Cs₄Pa₃Si₄O₁₇ (space group C2/m, No. 12) / DFT (r2SCAN) / magnetic moment 0.0 μB/atom
Pb2SBr2 (space group Cmcm) / r2SCAN+rVV10 / nearest neighbours (Pb–S) 2.73 Å / nearest neighbours (Pb–Br) 3.05 Å
LaPdAl₆ (space group P4/mmm, No. 123) / DFT (r2SCAN) / states at the Fermi level 0.24 per eV per atom
Ti₄In₃ (space group P6/mmm, No. 191) / DFT (r2SCAN) (remark: metallic, and in good metals electrons carry most of the heat) / electronic thermal conductivity by Wiedemann Franz at 300 K 29 W/(m K) / bulk over shear modulus 1.33 / longitudinal sound speed 5.39 km/s / transverse sound speed 3.31 km/s / mean sound speed 3.65 km/s / Debye temperature 407 K / minimum lattice thermal conductivity 0.94 W/(m K)
Y₃RhGa₃Ge₂ (space group P-62m, No. 189) / DFT (r2SCAN) / mean interband ε2 from 800 to 2500 nm 15
Ra₂EuSbO₆ (space group Fm-3m, No. 225) / hybrid DFT (HSE06) / theoretical least direct gap 3.43 eV
HfZr₃Bi₂ (space group Cmmm, No. 65) / DFT (r2SCAN) / width of hyperbolic range 0.00 eV / mean interband ε2 from 800 to 2500 nm 38
La₂MgCrO₆ (space group P-1, No. 2) / r2SCAN+U / electron effective mass 2.40 m_e